First-principles data

r²SCAN with spin–orbit coupling predicts that CsK2IrH6 (Fm-3m) has a valence-band spin-orbit splitting ΔSO of 0.61 eV, a spin-splitting energy ΔE (VB) of 0.00 meV, a valence-band spin-splitting coefficient α of 0.00 eV Å, a conduction-band spin splitting of 0.00 meV and a conduction band spin splitting parameter αc of 0.00 eV Å.
r²SCAN with spin–orbit coupling predicts that ReO3-type UO3 has a valence-band spin-orbit splitting ΔSO of 1.83 eV, a spin-splitting energy ΔE (VB) of 0.00 meV, a valence-band spin-splitting coefficient α of 0.00 eV Å, a conduction-band spin splitting of 0.00 meV and a conduction band spin splitting parameter αc of 0.00 eV Å.
r²SCAN with spin–orbit coupling predicts that NbMnFeSi (F-43m) has a valence-band spin-orbit splitting ΔSO of 0.049 eV, a spin-splitting energy ΔE (VB) of 0.00 meV and a conduction-band spin splitting of 0.00 meV.
r²SCAN with spin–orbit coupling gives Tl2ZnSe4 (I-4) a valence-band spin-orbit splitting ΔSO of 0.35 eV, a spin-splitting energy ΔE (VB) of 0.00 meV, a valence-band spin-splitting coefficient α of 0.34 eV Å, a conduction-band spin splitting of 0.00 meV and a conduction band spin splitting parameter αc of 0.36 eV Å.
r²SCAN with spin–orbit coupling gives double perovskite Sr2AlSbO6 a valence-band spin-orbit splitting ΔSO of 0.019 eV, a spin-splitting energy ΔE (VB) of 0.00 meV, a valence-band spin-splitting coefficient α of 0.00 eV Å, a conduction-band spin splitting of 0.00 meV and a conduction band spin splitting parameter αc of 0.00 eV Å.
r²SCAN with spin–orbit coupling gives Cu4IBr2Cl (I-42m) a valence-band spin-orbit splitting ΔSO of 0.092 eV, a spin-splitting energy ΔE (VB) of 0.00 meV and a conduction-band spin splitting of 0.00 meV.
r²SCAN with spin–orbit coupling gives Zn2GeTe4 (I-42m) a valence-band spin-orbit splitting ΔSO of 0.85 eV, a spin-splitting energy ΔE (VB) of 14 meV, a valence-band spin-splitting coefficient α of 0.30 eV Å, a conduction-band spin splitting of 5 meV and a conduction band spin splitting parameter αc of 0.22 eV Å.
r²SCAN with spin–orbit coupling predicts that Cu3I2Cl (Imm2) has a valence-band spin-orbit splitting ΔSO of 0.22 eV, a spin-splitting energy ΔE (VB) of 0.00 meV, a valence-band spin-splitting coefficient α of 0.08 eV Å and a conduction-band spin splitting of 0.00 meV.
r²SCAN with spin–orbit coupling predicts that chalcopyrite AgAlSe2 (I-42d) has a valence-band spin-orbit splitting ΔSO of 0.19 eV, a spin-splitting energy ΔE (VB) of 30 meV, a valence-band spin-splitting coefficient α of 0.35 eV Å and a conduction-band spin splitting of 0.00 meV.
r²SCAN with spin–orbit coupling gives Li9NS3 (Pm-3m) a valence-band spin-orbit splitting ΔSO of 0.029 eV, a spin-splitting energy ΔE (VB) of 0.00 meV, a valence-band spin-splitting coefficient α of 0.00 eV Å, a conduction-band spin splitting of 0.00 meV and a conduction band spin splitting parameter αc of 0.00 eV Å.
r²SCAN with spin–orbit coupling gives MgSe (Pm-3n) a valence-band spin-orbit splitting ΔSO of 0.078 eV, a spin-splitting energy ΔE (VB) of 0.00 meV, a valence-band spin-splitting coefficient α of 0.00 eV Å, a conduction-band spin splitting of 0.00 meV and a conduction band spin splitting parameter αc of 0.00 eV Å.
r²SCAN with spin–orbit coupling predicts that cubic Na3SbSe4 (I-43m) has a valence-band spin-orbit splitting ΔSO of 0.22 eV, a spin-splitting energy ΔE (VB) of 0.00 meV and a conduction-band spin splitting of 0.00 meV.
r²SCAN with spin–orbit coupling predicts that BaAcPSe (R3m) has a valence-band spin-orbit splitting ΔSO of 0.19 eV, a spin-splitting energy ΔE (VB) of 48 meV, a valence-band spin-splitting coefficient α of 0.75 eV Å, a conduction-band spin splitting of 3 meV and a conduction band spin splitting parameter αc of 0.23 eV Å.
r²SCAN with spin–orbit coupling predicts that Mg3BiN (Pm-3m) has a valence-band spin-orbit splitting ΔSO of 1.42 eV, a spin-splitting energy ΔE (VB) of 0.00 meV, a valence-band spin-splitting coefficient α of 0.00 eV Å, a conduction-band spin splitting of 0.00 meV and a conduction band spin splitting parameter αc of 0.00 eV Å.
r²SCAN with spin–orbit coupling predicts that TiFeRuSi (F-43m) has a valence-band spin-orbit splitting ΔSO of 0.028 eV, a spin-splitting energy ΔE (VB) of 0.00 meV and a conduction-band spin splitting of 0.00 meV.
r²SCAN with spin–orbit coupling gives In2AsP (I-42d) a valence-band spin-orbit splitting ΔSO of 0.22 eV, a spin-splitting energy ΔE (VB) of 0.00 meV and a conduction-band spin splitting of 0.00 meV.
r²SCAN with spin–orbit coupling gives Sr2ClF3 (P-3m1) a valence-band spin-orbit splitting ΔSO of 0.12 eV, a spin-splitting energy ΔE (VB) of 0.00 meV, a valence-band spin-splitting coefficient α of 0.00 eV Å, a conduction-band spin splitting of 0.00 meV and a conduction band spin splitting parameter αc of 0.00 eV Å.
r²SCAN with spin–orbit coupling gives half-Heusler TiPtSn (F-43m) a valence-band spin-orbit splitting ΔSO of 0.45 eV, a spin-splitting energy ΔE (VB) of 0.00 meV and a conduction-band spin splitting of 0.00 meV.
r²SCAN with spin–orbit coupling predicts that Sr8As5Cl (I-4) has a valence-band spin-orbit splitting ΔSO of 0.21 eV, a spin-splitting energy ΔE (VB) of 0.00 meV and a conduction-band spin splitting of 0.00 meV.
r²SCAN with spin–orbit coupling predicts that Ca4Sb2Te (I-42d) has a valence-band spin-orbit splitting ΔSO of 0.59 eV, a spin-splitting energy ΔE (VB) of 0.00 meV and a conduction-band spin splitting of 0.00 meV.
r²SCAN with spin–orbit coupling predicts that Sr2AuAs (R-3m) has a valence-band spin-orbit splitting ΔSO of 0.27 eV, a spin-splitting energy ΔE (VB) of 0.00 meV, a valence-band spin-splitting coefficient α of 0.00 eV Å, a conduction-band spin splitting of 0.00 meV and a conduction band spin splitting parameter αc of 0.00 eV Å.
r²SCAN with spin–orbit coupling predicts that LiLa3SiS7 (P63) has a valence-band spin-orbit splitting ΔSO of 0.14 eV, a spin-splitting energy ΔE (VB) of 0.00 meV, a valence-band spin-splitting coefficient α of 0.05 eV Å and a conduction-band spin splitting of 0.00 meV.
r²SCAN with spin–orbit coupling gives Ca4Al6O12S (I-43m) a valence-band spin-orbit splitting ΔSO of 0.057 eV, a spin-splitting energy ΔE (VB) of 0.00 meV and a conduction-band spin splitting of 0.00 meV.
r²SCAN with spin–orbit coupling gives Ba2ZrSnO6 (Fm-3m) a valence-band spin-orbit splitting ΔSO of 0.018 eV, a spin-splitting energy ΔE (VB) of 0.00 meV, a valence-band spin-splitting coefficient α of 0.00 eV Å, a conduction-band spin splitting of 0.00 meV and a conduction band spin splitting parameter αc of 0.00 eV Å.
r²SCAN with spin–orbit coupling predicts that Sr2CaMgSe4 (P2/m) has a valence-band spin-orbit splitting ΔSO of 0.40 eV, a spin-splitting energy ΔE (VB) of 0.00 meV, a valence-band spin-splitting coefficient α of 0.00 eV Å, a conduction-band spin splitting of 0.00 meV and a conduction band spin splitting parameter αc of 0.00 eV Å.
r²SCAN with spin–orbit coupling predicts that SrCa2AsN (P4/mmm) has a valence-band spin-orbit splitting ΔSO of 0.13 eV, a spin-splitting energy ΔE (VB) of 0.00 meV, a valence-band spin-splitting coefficient α of 0.00 eV Å, a conduction-band spin splitting of 0.00 meV and a conduction band spin splitting parameter αc of 0.00 eV Å.
r²SCAN with spin–orbit coupling gives Ag2CdGeTe2Se2 (C2) a valence-band spin-orbit splitting ΔSO of 0.40 eV, a spin-splitting energy ΔE (VB) of 110 meV, a valence-band spin-splitting coefficient α of 2.6 eV Å, a conduction-band spin splitting of 41 meV and a conduction band spin splitting parameter αc of 1.7 eV Å.
r²SCAN with spin–orbit coupling predicts that ZnSnAsP (Cc) has a valence-band spin-orbit splitting ΔSO of 0.19 eV, a spin-splitting energy ΔE (VB) of 15 meV, a valence-band spin-splitting coefficient α of 0.54 eV Å, a conduction-band spin splitting of 0.00 meV and a conduction band spin splitting parameter αc of 0.37 eV Å.
r²SCAN with spin–orbit coupling gives K2CaSnSe4 (I-42m) a valence-band spin-orbit splitting ΔSO of 0.20 eV, a spin-splitting energy ΔE (VB) of 11 meV, a valence-band spin-splitting coefficient α of 0.17 eV Å and a conduction-band spin splitting of 0.00 meV.
r²SCAN with spin–orbit coupling predicts that SrLuCuSe2S (Cmcm) has a valence-band spin-orbit splitting ΔSO of 0.12 eV, a spin-splitting energy ΔE (VB) of 0.00 meV, a valence-band spin-splitting coefficient α of 0.00 eV Å, a conduction-band spin splitting of 0.00 meV and a conduction band spin splitting parameter αc of 0.00 eV Å.
r²SCAN with spin–orbit coupling predicts that CuInSiTe4 (I-4) has a valence-band spin-orbit splitting ΔSO of 0.58 eV, a spin-splitting energy ΔE (VB) of 0.00 meV, a valence-band spin-splitting coefficient α of 0.07 eV Å and a conduction-band spin splitting of 5 meV.
r²SCAN with spin–orbit coupling predicts that Cs2RbRhF6 (Fm-3m) has a valence-band spin-orbit splitting ΔSO of 0.24 eV, a spin-splitting energy ΔE (VB) of 0.00 meV, a valence-band spin-splitting coefficient α of 0.00 eV Å, a conduction-band spin splitting of 0.00 meV and a conduction band spin splitting parameter αc of 0.00 eV Å.